## TiCo4Ga [F-43m]
PBEsol results
E_form: -0.25 eV atom⁻¹

## MgYScIn [F-43m]
rev-vdW-DF2 results
E_form: -0.32 eV atom⁻¹

## CsKPb2O3 [C2]
MACE-MPA-0+D3(BJ) (machine-learned potential) results
E_form: -1.40 eV atom⁻¹

## Mg7Ga [Fm-3m]
r2SCAN+D3(BJ)+SOC results
E_form: -0.01 eV atom⁻¹

## CoRh4Al5 [P4/m]
PBEsol results
E_form: -0.99 eV atom⁻¹

## Be2SeTe [I-42d]
PBEsol results
E_form: -0.55 eV atom⁻¹

## MgZrZn2 [Fm-3m]
PBEsol results
E_form: -0.21 eV atom⁻¹

## PtPdCu2 [Fm-3m]
r2SCAN results
E_form: -0.13 eV atom⁻¹

## Hf3ZrO8 [I-42m]
PBEsol results
E_form: -3.62 eV atom⁻¹

## Sr3BPO3 [P63/mmc]
BLYP+D3(BJ) results
remark: doubtful: it includes the strain energy of another functional's geometry
E_form: -2.69 eV atom⁻¹

## Fe2Sn3Si [I4mm]
PBEsol results
E_form: 0.00 eV atom⁻¹

## ZrTiSi [I4/mmm]
HSE06 results
E_form: -0.83 eV atom⁻¹